[PBE] W2Mo2SeS3Te4, sheet: energy of mixing from WMoS2Te2 and WMoSe2Te2 as such sheets = -1.693 meV/atom
[revPBE] WMoSeSTe2, atomically thin sheet (remark: doubtful: it includes the strain energy of another functional's geometry): energy of mixing from WMoS2Te2 and WMoSe2Te2 as such sheets = -3.162 meV/atom
[PBE] W2Mo2Se3STe4, atomically thin sheet: energy of mixing from WMoS2Te2 and WMoSe2Te2 as such sheets = -1.434 meV/atom